* clean α-Al₂O₃(11̄02), F atom (bonded to Al of the surface; accepting an H bond from O) of reacted HF (split into F (on Al) and H (on O)), coverage 0.82 per nm²: HSE06 ΔSCF on r2SCAN+rVV10 geometries (remark: not checked against measurements; other products may be lower) core-level F 1s binding-energy shift (relative to F bonded to H in gaseous HF) -4.71 eV
* β-Si₃N₄ (0001) surface without adsorbates, F atom (bonded to Si of the surface; F-surface Si 1.61 Å) of reacted MoF6 (split into F3Mo (on N) and 3 × F (on Si)), coverage 0.67 per nm²: PBEsol ΔSCF on r2SCAN+rVV10 geometries (remark: not checked against measurements; the surface is metastable, as it has a lower form; other products may be lower) core-level F 1s binding-energy shift (relative to F bonded to Mo in gaseous MoF6) -1.13 eV
* MgO (magnesium oxide) [Fm3̄m], F-Na pair (F_{O}–Na_{Mg}), charge 0, atom: F with 5 Mg at 2.09 to 2.22 Å and 1 Na at 2.22 Å, part of the defect: PBEsol ΔSCF on r2SCAN geometries (remark: such values missed their lab check, which had only other elements) core-level F 1s binding-energy shift (relative to F on O's site at charge +1) -0.58 eV
* fluorinated monoclinic HfO2(001), with 7.6 bridging F per nm², F atom (bonded to Hf of the surface) of reacted ClF3 (split into ClF2 (on O) and F (on Hf)), coverage 0.95 per nm²: HSE06 ΔSCF on r2SCAN+rVV10 geometries (remark: not checked against measurements; one of several forms of this termination; the surface is metastable, as it has a lower form; other products may be lower) core-level F 1s binding-energy shift (relative to F bonded to Cl in gaseous ClF3, a mean over 3 such atoms) -3.28 eV
* dehydrated amorphous SiO₂ with strained, exposed Si sites and 1.4 free OH/nm², F atom (in C4F6; bonded to C; F-C 1.31 Å; one of 2 alike) of reacted hexafluorobutadiene (inserted into a surface Si-O bond), coverage 0.69 per nm²: r2SCAN ΔSCF on r2SCAN+rVV10 geometries (remark: not checked against measurements; one small patch, and a learned potential made the glass; the surface is metastable, as it has a lower form; other products may be lower) core-level F 1s binding-energy shift (relative to F bonded to C in gaseous C4F6, F-C 1.31 Å) -0.59 eV, initial-state part of the F 1s shift (relative to F bonded to C in gaseous C4F6, F-C 1.31 Å) -0.08 eV, final-state (screening) part of the F 1s shift (relative to F bonded to C in gaseous C4F6, F-C 1.31 Å) -0.51 eV
* m-zirconia, F-Sc pair (F_{O}–Sc_{Zr}), charge 0, on the O site with 3 Zr at 2.05 to 2.16 Å, atom: F with 2 Zr at 2.16 to 2.28 Å, 1 Sc at 2.18 Å and 4 O at 2.53 to 2.77 Å, part of the defect: r2SCAN ΔSCF (remark: such values missed their lab check, which had only other elements) core-level F 1s binding-energy shift (relative to F on O's site at charge +1) -0.47 eV, initial-state part of the F 1s shift (relative to F on O's site at charge +1) -0.48 eV, final-state (screening) part of the F 1s shift (relative to F on O's site at charge +1) 0.01 eV
* clean GaAs(110), F atom (bonded to Ga of the surface) of reacted F2 (split into F (on As) and F (on Ga)), coverage 0.74 per nm²: r2SCAN ΔSCF on r2SCAN+rVV10 geometries (remark: not checked against measurements; other products may be lower) core-level F 1s binding-energy shift (relative to F bonded to F in gaseous F2) -8.60 eV, initial-state part of the F 1s shift (relative to F bonded to F in gaseous F2) -5.00 eV, final-state (screening) part of the F 1s shift (relative to F bonded to F in gaseous F2) -3.60 eV
* pristine Al(111), F atom (in F5W; bonded to W; F-W 1.88 Å) of the adsorbed product of the step WF6 → WF5* + F*, coverage 0.91 per nm²: r2SCAN ΔSCF on r2SCAN+rVV10 geometries (remark: not checked against measurements; the product may have lower forms) core-level F 1s binding-energy shift (relative to F bonded to W in gaseous WF6, after adding the adsorbate-free surface's work function) -5.50 eV, initial-state part of the F 1s shift (relative to F bonded to W in gaseous WF6, after adding the adsorbate-free surface's work function) -2.36 eV, final-state (screening) part of the F 1s shift (relative to F bonded to W in gaseous WF6, after adding the adsorbate-free surface's work function) -3.14 eV
* Si0.5Ge0.5(100), with OH on each dimer's Si and H on its Ge, on alternate sides of the row, F atom (in F2N; bonded to N; accepting an H bond from O; one of 2 alike) of reacted NF3 (split into F2N (on Ge) and F (on Si)), coverage 0.82 per nm²: HSE06 ΔSCF on r2SCAN+rVV10 geometries (remark: not checked against measurements; one random arrangement of the alloy; other products may be lower; less sure, as electrons probably drifted into a level that the hole pulls down) core-level F 1s binding-energy shift (relative to F bonded to N in gaseous NF3) -4.53 eV
* (0001) face of ruthenium with 25% of its hcp hollows filled by oxygen in a 2×2 superstructure, F atom (in F5W; bonded to W; F-W 1.83 Å; one of 2 alike) of the adsorbed product of the step WF6 → WF5* + F*, coverage 0.99 per nm²: r2SCAN ΔSCF on r2SCAN+rVV10 geometries (remark: not checked against measurements; the product may have lower forms) core-level F 1s binding-energy shift (relative to F bonded to W in gaseous WF6, after adding the adsorbate-free surface's work function) -3.31 eV, initial-state part of the F 1s shift (relative to F bonded to W in gaseous WF6, after adding the adsorbate-free surface's work function) -0.63 eV, final-state (screening) part of the F 1s shift (relative to F bonded to W in gaseous WF6, after adding the adsorbate-free surface's work function) -2.68 eV
* bare Cu2O(111), F atom (in C5HF6O2; bonded to C; one of 6 alike) of reacted hexafluoroacetylacetone (enol) (split into C5HF6O2 (on Cu) and H (on O)), coverage 0.81 per nm²: HSE06 ΔSCF on r2SCAN+rVV10 geometries (remark: not checked against measurements; another termination may be more stable; the surface is metastable, as it has a lower form; includes a rearrangement of the slab; other products may be lower; less sure, as electrons probably drifted into a level that the hole pulls down) core-level F 1s binding-energy shift (relative to F bonded to C in gaseous Hhfac, a mean over 6 such atoms) -1.28 eV
* Ge(100)-(2×1):H,OH with one of each on every dimer and all OH along the same edge of the row, F atom (bonded to Ge of the surface; F-surface Ge 1.74 Å) of reacted ClF3 (split into ClF (with no bond to the surface) and 2 × F (on Ge)), coverage 0.78 per nm²: HSE06 ΔSCF on r2SCAN+rVV10 geometries (remark: not checked against measurements; other products may be lower) core-level F 1s binding-energy shift (relative to F bonded to Cl in gaseous ClF3, a mean over 3 such atoms) -4.32 eV